First-principles data

Q: What does HSE06 hybrid DFT give for the V<sub>S</sub><sup>0</sup> defect (next to 2 Bi and 1 La) in BiLaRb<sub>2</sub>S<sub>4</sub> (P2/m, No. 10) (32-atom cell, from the pure elements)?
A: The defect formation energy is 2.82 eV.

Task: estimate the r2SCAN meta-GGA result for SnSi<sub>4</sub>CGe<sub>4</sub> (I-4m2, No. 119).
Answer: length of lattice vector a 3.815 Å and lattice constant c 27.43 Å

Q: What does HSE12s give for a thin (110)-oriented layer of IrTiO<sub>4</sub> (about 9 Å thick ({100} on the underlying tetragonal axes), with S for the outermost O)?
A: The workfunction is 6.59 eV.

Task: estimate the GGA-PBEsol result for PdPtTe<sub>4</sub> (C2/m, No. 12).
Answer: volume 24.1 Å^3/atom

Q: What does HSE06 hybrid DFT give for a neutral Hg vacancy (site 4 of 7) in Hg7ZnSe3Te5 (Cm) (48-atom cell, from the pure elements)?
A: The defect formation energy is 2.10 eV.

Task: estimate the PBEsol+SOC result for VTa<sub>2</sub>O<sub>6</sub> (C2/m, No. 12).
Answer: net magnetic moment μ 0.33 μB per atom

Q: What does HSE06 hybrid DFT give for a (110) slab of TaN (I4<sub>1</sub>md, No. 109) (9.2 Å film)?
A: The VBM depth below vacuum is 3.18 eV.

Q: What does r2SCAN meta-GGA give for the (001) surface of La5P4As (Immm) (10.6 Å film)?
A: The surface energy is 1.30 J/m2.

Task: estimate the GGA-PBEsol result for Al<sub>4</sub>Pt<sub>5</sub>PdCa<sub>2</sub> (Cmmm, No. 65).
Answer: E<sub>f</sub> -1.00 eV atom⁻¹

Task: estimate the vdW-DF3-opt2 result for the Cd<sub>Al</sub> defect in C11b AlCr<sub>2</sub> (I4/mmm, No. 139) (1 in 9).
Answer: energy of substitution 1.96 eV

Task: estimate the PET-OMat-S (machine-learned potential) result for Ta3NbW5 (Imm2).
Answer: incompressibility 238 GPa

Task: estimate the DFT-LDA result for Co<sub>5</sub>Ta (Cmmm, No. 65).
Answer: net magnetic moment μ 0.75 μB per atom

Task: estimate the DFT-LDA result for a free-standing 2D crystal of SnGaTe (R-3m, No. 166) (1 layer).
Answer: electronic density of states near the Fermi level (within about 0.2 eV) 0.132 states/eV per atom

Q: What does DSH give for O substituting for N (next to 1 Al and 3 Ga) in Ga3AlN4 (Pmm2) (1 in 16) (remark: doubtful)?
A: The net spin magnetisation per cell is 0.000 Bohr magnetons and the maximum local spin moment is 0.000 Bohr magnetons.

Q: What does DFT-LDA give for a (110) slab of RhZr<sub>2</sub>Mg (P4mm, No. 99) (9.1 Å film)?
A: The workfunction is 4.07 eV.

Q: What does HSE06 hybrid DFT give for a thin (110)-oriented layer of CsH<sub>2</sub>N (about 10 Å thick (on the ordered crystal's own axes), with Li for the outermost H)?
A: The calculated minimum direct energy gap is 0.670 eV.

Task: estimate the rev-vdW-DF2 result for Sn substituting for Al in Ta4NiAl (P4/mcc) (1 in 4) (remark: doubtful: it includes the strain energy of another functional's geometry).
Answer: energy of substitution 1.35 eV

Q: What does GGA-PBEsol give for the Al<sub>Ga</sub> defect in GaAuCa<sub>2</sub> (Fm-3m, No. 225) (1 in 8)?
A: The energy of substitution is 0.58 eV.

Task: estimate the PET-OMat-S (machine-learned potential) result for Ag4Au5Cu (P2/m).
Answer: incompressibility 112 GPa

Task: estimate the DD-RSH-CAM result for the V<sub>O</sub><sup>0</sup> defect (site 3 of 5) in LaBSiO<sub>5</sub> (P3<sub>1</sub>, No. 144) (24-atom cell).
Answer: calculated width of the largest electronic gap close to E<sub>F</sub> 6.658 eV and calculated energy of the lowest unoccupied state relative to the highest occupied state 6.658 eV

Q: What does GGA-PBEsol give for the Sb<sub>Sn</sub> defect in a sheet of SnO<sub>2</sub> (1 in 12) (remark: doubtful: two programs disagree under PBEsol)?
A: The energy of substitution is 1.65 eV.

Q: What does r²SCAN+SOC give for Nb<sub>5</sub>Ta<sub>4</sub>Ti (P4/mmm, No. 123) (remark: doubtful: it includes the strain energy of another functional's geometry)?
A: The E<sub>f</sub> is 0.02 eV atom⁻¹.

Task: estimate the r2SCAN meta-GGA result for a neutral Co-on-Cu antisite (next to 8 Al, 5 Cu and 1 Ru) in Ru2CoCu2Al5 (P4mm) (40-atom cell).
Answer: mean outward relaxation of the nearest neighbours around the defect -0.021 Å and largest displacement of a host atom 0.057 Å

Q: What does HSE06 hybrid DFT give for a free-standing 2D crystal of MnMg<sub>2</sub>I<sub>6</sub> (P-31m, No. 162) (1 layer)?
A: The maximum local spin moment is 4.541 Bohr magnetons.